DFT results

Formula  Symmetry  System  Theory  Remark  Result
Mo  No. 229  freestanding (110) thin film (t = 1.78 nm), 8 atomic layers, with 7.1 H atoms/nm² adsorbed in an ordered layer on the top face  RPBE on rescaled r2SCAN geometries  this method missed its lab check on elements' work functions  work function (mean of the top and bottom faces) 4.40 eV
copper (111) surface, bare before adsorption, with 6.1 × 10¹⁴ S atoms/cm² adsorbed  -  0.66 nm² cell  rev-vdW-DF2//r2SCAN+rVV10  r2SCAN+rVV10 missed its lab check on level shifts  work function 5.97 eV; change in work function from the unmodified surface 0.91 eV
ruthenium (0001) surface, bare before adsorption, with 23.8 × 10¹⁴ O atoms/cm² adsorbed  -  0.76 nm² cell  r2SCAN+rVV10  a rebuilt layer, which a real surface needn't reach; r2SCAN+rVV10's magnetism here may be an artefact; this method missed its lab check on level shifts  work function 6.25 eV; change in work function from the unmodified surface 1.17 eV
Ir(111) bearing a Cp adlayer  -  1.61 nm² cell  rev-vdW-DF2  at best metastable in rev-vdW-DF2; a forced packing, past saturation  work function (5.0 per nm²) 4.11 eV; mean Bader charge per adsorbate (5.0 per nm²) -0.24 e
SiCl(ads) on Rh(111)  -  1.01 nm² cell  rev-vdW-DF2  at best metastable in rev-vdW-DF2; may be far too high, as forms that rebuild the surface were set aside  work function (10.9 per nm²) 5.26 eV; mean Bader charge per adsorbate (10.9 per nm²) 0.65 e